Calculated properties

| compound | symmetry | theory | result | measured |
|---|---|---|---|---|
| ZnFe6 | R-3m, No. 166 | DFT-r2SCAN | mean atomic volume 12 A^3/atom | - |
| IrSr3N3(0001) | P6_3/m, No. 176 | DFT-r2SCAN | surface energy per unit area 0.6 J m-2 | - |
| C11b WSi2(110) | - | DFT-r2SCAN | E_vac − E_F 4.2 eV | WSi2 (I4/mmm): work function 4.7 eV (300 K) |
| BaTi2O5 | Pnma | DFT-r2SCAN | B_0 108 GPa | - |
| YTe2 | P4/nmm | r²SCAN+rVV10 | mean atomic volume 29 A^3/atom | - |
| MoN | P6_3/mmc, No. 194 | DFT-r2SCAN | volumetric mass density 9.14 g/cc; atomization energy per atom 5.71 eV/atom; Fermi-level density of states 0.34 per eV per atom | MoN (hexagonal): density 9.18 g/cm³ (theoretical density) |
| Si2SeS | P21/m | DFT-HSE06 | calculated band gap 0.0 eV | - |
| (BrOF2)(PF6) | Pna21 | r²SCAN+rVV10 | volumetric mass density 3.21 g/cc; energy relative to the most stable decomposition products 18 meV/atom; atomization energy per atom 3.24 eV/atom | - |